DFT results

LDA+SOC run on Rh4NiSi2 [R-3m] finished: density of states within about 0.2 eV of the Fermi energy = 0.769 states/eV per atom
HSE run on Sn3NbN [Pm-3m] finished: density of states within about 0.2 eV of the Fermi energy = 0.440 states/eV per atom
HSE run on Pt2Ag3 [I4/mmm] finished: density of states within about 0.2 eV of the Fermi energy = 0.306 states/eV per atom, G_Hill = 43.99 GPa, Young's modulus (Voigt–Reuss–Hill average) = 119.8 GPa, C11 = 243.6 GPa, C12 = 81.40 GPa, C13 = 118.8 GPa
GGA-PBEsol run on SnInO4 [I-4m2], -3.6% biaxial strain parallel to (110) finished: density of states within about 0.2 eV of the Fermi energy = 1.127 states/eV per atom, energy relative to the unstrained structure = 10.44 meV/atom, half-trace of the in-plane stress tensor (compression negative) = -3.130 GPa
MVS run on rhombohedral nickel carbide finished: density of states within about 0.2 eV of the Fermi energy = 0.611 states/eV per atom
WC run on Sc2TiO [P6_3/mmc], cell parameters taken from Sc2ZrO finished: density of states within about 0.2 eV of the Fermi energy = 1.042 states/eV per atom
r2SCAN-L run on Ti2Co [I4/mmm], -1.2% uniaxial strain along [110] finished: density of states within about 0.2 eV of the Fermi energy = 0.788 states/eV per atom, avg. Fermi velocity vF = 3.293 10⁵ m/s, near-EF spin polarization = -2.28 %, largest local magnetic moment (spin contribution) = 0.774 Bohr magnetons
r²SCAN run on NbMoNi2Co4 [Cmmm], cell parameters taken from NbMoIr2Co4 finished: density of states within about 0.2 eV of the Fermi energy = 0.874 states/eV per atom, near-EF spin polarization = 18.27 %, largest local magnetic moment (spin contribution) = 0.817 Bohr magnetons